First-principles data

Q: What does binary-encounter-Bethe (BEB) theory on Hartree-Fock orbitals with an ωB97M-V threshold give for gaseous GaH2(NH2) (name: amidodihydridogallium) (remark: not checked against measurements)?
A: The peak total electron-impact ionization cross section is 6.40 Å² and the electron energy at the peak of the ionization cross section is 75 eV.

Q: What does binary-encounter-Bethe (BEB) theory on Hartree-Fock orbitals with an ωB97M-V threshold give for gaseous Ph (name: phenyl radical)?
A: The peak total electron-impact ionization cross section is 12.2 Å².

Q: What does binary-encounter-Bethe (BEB) theory on Hartree-Fock orbitals with an ωB97M-V threshold give for gaseous GaO2 (name: gallium dioxide) (remark: not checked against measurements)?
A: The peak total electron-impact ionization cross section is 5.49 Å² and the electron energy at the peak of the ionization cross section is 96 eV.

Q: What does binary-encounter-Bethe (BEB) theory on Hartree-Fock orbitals with an ωB97M-V threshold give for gaseous ZrCl3I (name: trichloroiodozirconium) (remark: not checked against measurements; Hartree-Fock's electronic state may differ from DFT's)?
A: The peak total electron-impact ionization cross section is 17.4 Å² and the electron energy at the peak of the ionization cross section is 66 eV.

Q: What does binary-encounter-Bethe (BEB) theory on Hartree-Fock orbitals with an ωB97M-V threshold give for gaseous SiH3F (name: fluorosilane)?
A: The peak total electron-impact ionization cross section is 4.87 Å².

Q: What does binary-encounter-Bethe (BEB) theory on Hartree-Fock orbitals with an ωB97M-V threshold give for gaseous Ir(hfac)(cod) (name: (1,5-cyclooctadiene)(hexafluoroacetylacetonato)iridium) (remark: not checked against measurements; Hartree-Fock's electronic state may differ from DFT's)?
A: The peak total electron-impact ionization cross section is 39.0 Å² and the electron energy at the peak of the ionization cross section is 90 eV.

Task: estimate the binary-encounter-Bethe (BEB) theory on Hartree-Fock orbitals with an ωB97M-V threshold result for gaseous Sn(OtBu) (name: (tert-butoxo)tin) (remark: not checked against measurements).
Answer: peak total electron-impact ionization cross section 16.3 Å² and electron energy at the peak of the ionization cross section 70 eV

Task: estimate the binary-encounter-Bethe (BEB) theory on Hartree-Fock orbitals with an ωB97M-V threshold result for gaseous RuI2(CO) (name: carbonyldiiodoruthenium) (remark: not checked against measurements; Hartree-Fock's electronic state may differ from DFT's).
Answer: peak total electron-impact ionization cross section 16.7 Å² and electron energy at the peak of the ionization cross section 64 eV

Q: What does binary-encounter-Bethe (BEB) theory on Hartree-Fock orbitals with an ωB97M-V threshold give for gaseous In(SH)3 (name: tris(sulfanyl)indium) (remark: not checked against measurements)?
A: The peak total electron-impact ionization cross section is 15.4 Å² and the electron energy at the peak of the ionization cross section is 64 eV.

Task: estimate the binary-encounter-Bethe (BEB) theory on Hartree-Fock orbitals with an ωB97M-V threshold result for gaseous BH2(SiH3) (name: (silyl)borane) (remark: not checked against measurements).
Answer: peak total electron-impact ionization cross section 7.23 Å² and electron energy at the peak of the ionization cross section 62 eV

Task: estimate the binary-encounter-Bethe (BEB) theory on Hartree-Fock orbitals with an ωB97M-V threshold result for gaseous Hf(CH2SiMe3)Cl3 (name: trichloro(trimethylsilylmethyl)hafnium) (remark: not checked against measurements; Hartree-Fock's electronic state may differ from DFT's).
Answer: peak total electron-impact ionization cross section 26.6 Å² and electron energy at the peak of the ionization cross section 72 eV

Task: estimate the binary-encounter-Bethe (BEB) theory on Hartree-Fock orbitals with an ωB97M-V threshold result for gaseous Sb(CF3) (name: (trifluoromethyl)antimony) (remark: not checked against measurements).
Answer: peak total electron-impact ionization cross section 8.28 Å² and electron energy at the peak of the ionization cross section 85 eV